Calculated properties

an isolated pair of neutral Ti and Ta atoms, lowest electronic state found, classical scattering by the repulsive part of the potential, by centre-of-mass energy; scalar-relativistic ωB97M-V (remark: not checked against measurements); σm at 100 eV: 3.98 Å²; σm at 300 eV: 2.58 Å²; σm at 1000 eV: 1.47 Å²; σm at 3000 eV: 0.786 Å²
Mo–Te pair (neutral atoms, isolated), lowest electronic state obtained, classical binary collision, repulsive part of the potential only, energy in the centre-of-mass frame; scalar-relativistic Hartree-Fock (remark: not checked against measurements); σm at 100 eV: 5.71 Å²; σm at 300 eV: 3.55 Å²; σm at 1000 eV: 1.92 Å²; σm at 3000 eV: 1.04 Å²
He–Ti pair (neutral atoms, isolated), lowest electronic state obtained, classical binary collision, repulsive part of the potential only, energy in the centre-of-mass frame; scalar-relativistic LDA (remark: not checked against measurements); σm at 100 eV: 1.22 Å²; σm at 300 eV: 0.572 Å²; σm at 1000 eV: 0.214 Å²; σm at 3000 eV: 0.0673 Å²
Ca–Ag pair (neutral atoms, isolated), lowest electronic state obtained, classical binary collision, repulsive part of the potential only, energy in the centre-of-mass frame; scalar-relativistic MP2 (remark: not checked against measurements); σm at 100 eV: 4.08 Å²; σm at 300 eV: 2.49 Å²; σm at 1000 eV: 1.36 Å²; σm at 3000 eV: 0.684 Å²
an isolated pair of neutral Mg and I atoms, lowest electronic state found, classical scattering by the repulsive part of the potential, by centre-of-mass energy; scalar-relativistic LDA (remark: not checked against measurements); σm at 100 eV: 3.94 Å²; σm at 300 eV: 2.31 Å²; σm at 1000 eV: 1.17 Å²; σm at 3000 eV: 0.548 Å²
C–Bi pair (neutral atoms, isolated), lowest electronic state obtained, classical binary collision, repulsive part of the potential only, energy in the centre-of-mass frame; scalar-relativistic LDA (remark: not checked against measurements); σm at 100 eV: 3.08 Å²; σm at 300 eV: 1.81 Å²; σm at 1000 eV: 0.897 Å²; σm at 3000 eV: 0.414 Å²
Li–O pair (neutral atoms, isolated), lowest electronic state obtained, classical binary collision, repulsive part of the potential only, energy in the centre-of-mass frame; scalar-relativistic ωB97M-V (remark: not checked against measurements); σm at 100 eV: 0.804 Å²; σm at 300 eV: 0.352 Å²; σm at 1000 eV: 0.123 Å²; σm at 3000 eV: 0.0354 Å²
an isolated pair of neutral Ne and P atoms, lowest electronic state found, classical scattering by the repulsive part of the potential, by centre-of-mass energy; scalar-relativistic MP2 (remark: not checked against measurements); σm at 100 eV: 2.21 Å²; σm at 300 eV: 1.29 Å²; σm at 1000 eV: 0.547 Å²; σm at 3000 eV: 0.217 Å²
an isolated pair of neutral Si and Y atoms, lowest electronic state found, classical scattering by the repulsive part of the potential, by centre-of-mass energy; scalar-relativistic r2SCAN (remark: not checked against measurements); σm at 100 eV: 3.93 Å²; σm at 300 eV: 2.27 Å²; σm at 1000 eV: 1.07 Å²; σm at 3000 eV: 0.505 Å²
Si–Pt pair (neutral atoms, isolated), lowest electronic state obtained, classical binary collision, repulsive part of the potential only, energy in the centre-of-mass frame; scalar-relativistic Hartree-Fock (remark: not checked against measurements); σm at 100 eV: 3.95 Å²; σm at 300 eV: 2.49 Å²; σm at 1000 eV: 1.31 Å²; σm at 3000 eV: 0.664 Å²
Y–Pb pair (neutral atoms, isolated), lowest electronic state obtained, classical binary collision, repulsive part of the potential only, energy in the centre-of-mass frame; scalar-relativistic CCSD(T) (remark: not checked against measurements); σm at 100 eV: 5.83 Å²; σm at 300 eV: 3.65 Å²; σm at 1000 eV: 2.07 Å²; σm at 3000 eV: 1.13 Å²
N–Fe pair (neutral atoms, isolated), lowest electronic state obtained, classical binary collision, repulsive part of the potential only, energy in the centre-of-mass frame; scalar-relativistic CCSD(T) (remark: not checked against measurements); σm at 100 eV: 1.82 Å²; σm at 300 eV: 1.10 Å²; σm at 1000 eV: 0.543 Å²; σm at 3000 eV: 0.227 Å²